DFT results

* orthorhombic Hf₂IrO₈W (space group Cmmm), Oᵢ× center, 24-atom cell: DFT-PBEsol net μ_spin per cell 0.000 μ_B, maximum local spin moment 0.000 μ_B
* Ba2BiTaO6 (space group R-3), Be substituting for Bi, 1 in 4: DFT (r2SCAN) (remark: doubtful) net μ_spin per cell 0.407 μ_B, maximum local spin moment 0.021 μ_B
* monoclinic CuInO₈W₂ (space group P2), Va_W× center (site 2 of 2), 24-atom cell: DFT-PBEsol net μ_spin per cell 4 μ_B, maximum local spin moment 0.845 μ_B
* Ca4Al6O13 (space group I-43m), Y substituting for Ca, 1 in 8: hybrid DFT (HSE06) (remark: doubtful) net μ_spin per cell 0.000 μ_B, maximum local spin moment 0.000 μ_B
* monoclinic InNbO₄, Cd_In center, 1 in 4: DFT-PBEsol net μ_spin per cell 0.999 μ_B, maximum local spin moment 0.130 μ_B
* cubic CoCr₄CuS₈ (space group F4̄3m), Va_S× center (next to 3 Cr and 1 Cu), 28-atom cell: HISS net μ_spin per cell 30 μ_B, maximum local spin moment 3.057 μ_B
* rhombohedral Br₆InRb₂Sc (space group R3̄), Inᵢ× center, 30-atom cell: DFT (r2SCAN) net μ_spin per cell 1 μ_B, maximum local spin moment 0.188 μ_B
* 3R-GaSe, Co_Se center (site 2 of 2), 1 in 14: TM net μ_spin per cell 1 μ_B, maximum local spin moment 1.307 μ_B
* orthorhombic Ge₂O₈TiZr (space group Cmm2), Sb_Ge center (site 1 of 2), 1 in 4: DFT (r2SCAN) net μ_spin per cell 1 μ_B, maximum local spin moment 0.488 μ_B
* tetragonal zircon BiO₄V (space group I4₁/amd), Ni_Bi center, 1 in 8: DFT (r2SCAN) net μ_spin per cell 3 μ_B, maximum local spin moment 1.934 μ_B
* orthorhombic Cu₂S₄SiZn, Br_S center (site 1 of 3), 1 in 16: DFT (r2SCAN) net μ_spin per cell 1 μ_B, maximum local spin moment 0.275 μ_B
* Cs4BeP2 (space group R-3m), neutral Cs vacancy (11-fold site), 28-atom cell: DFT (r2SCAN) net μ_spin per cell 0.997 μ_B, maximum local spin moment 0.054 μ_B
* hexagonal CoCuIn₂ (space group P6/mmm), Cu_In× center (next to 6 Co), 36-atom cell: DFT (r2SCAN) (remark: doubtful) net μ_spin per cell 13.68 μ_B
* monoclinic In₅P₂Sb₃ (space group Cm), Sb_In× center (site 3 of 5), 40-atom cell: mBEEF (remark: doubtful) net μ_spin per cell 0.223 μ_B, maximum local spin moment 0.040 μ_B
* tetragonal GeO₈Zr₃ (space group I4̄2m), Na_Zr center (8-fold site), 1 in 6: mBEEF net μ_spin per cell 3 μ_B, maximum local spin moment 0.591 μ_B
* monoclinic Li₃Ni₂O₆Sb (space group C2/m), Va_Ni× center, 36-atom cell: r2SCAN+rVV10 net μ_spin per cell 8 μ_B, maximum local spin moment 1.638 μ_B
* orthorhombic Li₂O₄S (space group Cmcm), Va_Li× center (4-fold site), 42-atom cell: DFT (LDA) (remark: doubtful) net μ_spin per cell 0.241 μ_B, maximum local spin moment 0.024 μ_B
* trigonal In₆S₂Se₃Te (space group P3m1), P_S center (site 1 of 2), 25% P: r2SCAN+D4 (remark: doubtful) net μ_spin per cell 0.163 μ_B, maximum local spin moment 0.062 μ_B
* orthorhombic IrLa₃O₇ (space group Cmcm), Pt_Ir center, 1 in 4: HISS net μ_spin per cell 7 μ_B, maximum local spin moment 1.299 μ_B
* Ga4Al2PAs5 (space group Pm), neutral Al vacancy (site 2 of 2), 24-atom cell: AM05 (remark: doubtful: the moment doesn't fit the electron count, so bands are partly filled on this k-mesh) net μ_spin per cell 0.777 μ_B, maximum local spin moment 0.193 μ_B
* trigonal La₂LuO₉Y₃ (space group P3m1), Liᵢ× center, 45-atom cell: r2SCAN+D3(BJ)-ATM (remark: doubtful: the run may have ended in a false, metastable or unconverged electronic or spin state) net μ_spin per cell 0.000 μ_B, maximum local spin moment 0.000 μ_B
* orthorhombic Lu₂O₇TaY (space group Cmcm), Hf_Lu center, 1 in 8: WC net μ_spin per cell 1 μ_B, maximum local spin moment 0.281 μ_B
* monoclinic La₂MgO₆Zr (space group P2₁/c), Sr_La center, 1 in 8: HLE17 net μ_spin per cell 1.003 μ_B, maximum local spin moment 0.076 μ_B
* 2H-CuO₂Y (space group P6₃/mmc), Ta_Y center, 12.5% Ta: DFT-PBEsol (remark: doubtful) net μ_spin per cell 0.125 μ_B, maximum local spin moment 0.114 μ_B
* cinnabar CdTe (space group P3₁21), Ru_Cd center, 1 in 12: PBEsol+SOC (remark: doubtful: the moment doesn't fit the electron count, so bands are partly filled on this k-mesh) net μ_spin per cell 1.861 μ_B, maximum local spin moment 1.142 μ_B, magnitude of the largest atomic orbital magnetic moment 0.093 μ_B
* monoclinic Al₄GeN₆Zn (space group Cm), Va_Al× center (site 1 of 2), 36-atom cell: DFT-PBEsol net μ_spin per cell 2.946 μ_B, maximum local spin moment 0.567 μ_B
* orthorhombic AgCNS, W_Ag center, 1 in 8: AM05 (remark: doubtful) net μ_spin per cell 0.998 μ_B, maximum local spin moment 0.464 μ_B
* Ni3In (space group Pm-3m), Ru substituting for In, 1 in 8: DFT-PBEsol (remark: doubtful) net μ_spin per cell 0.592 μ_B
* LT-GePtTi, Mo_Ge center, 25% Mo: PBEsol+SOC (remark: doubtful: the moment doesn't fit the electron count, so bands are partly filled on this k-mesh) net μ_spin per cell 0.630 μ_B, maximum local spin moment 0.406 μ_B, magnitude of the largest atomic orbital magnetic moment 0.009 μ_B
* monoclinic InN₃Sc₂ (space group P2/m), Hg_In center, 1 in 4: DFT (r2SCAN) net μ_spin per cell 1 μ_B, maximum local spin moment 0.193 μ_B
* beta-O₃Te, Ta_Te center, 1 in 8: DFT-PBEsol (remark: doubtful) net μ_spin per cell 0.387 μ_B, maximum local spin moment 0.020 μ_B
* cubic AgGaInLa (space group F4̄3m), Cd_In center, 25% Cd: DFT-PBEsol (remark: doubtful) net μ_spin per cell 0.140 μ_B, maximum local spin moment 0.008 μ_B